DFT results

Crystal, Space group, System, Theory, Remark, Result
Ba2 Co1 N1 Pt1, P4/mmm, at 4 GPa, DFT-LDA, "doubtful: the average over energy may be far from the value at the Fermi level itself, and can even change the other way", electronic DOS in a window of about ±0.4 eV centered on the Fermi energy 0.570 states/eV per atom
Ba1 H1 I1 O1, P63mc, -, SevenNet-0 (machine-learned potential), -, volume 27 Å³ per atom
N1 Ni8, Fm-3m, FM state, HSE, -, highest spin moment of any atom 0.731 μ_B
Ga2 In4 Se3 Te3, P3m1, -1.2% (0001) biaxial strain, r2SCAN+D3(BJ), -, ΔE vs. the undeformed cell 2.478 meV/atom; average in-plane stress (tensile positive) -1.055 GPa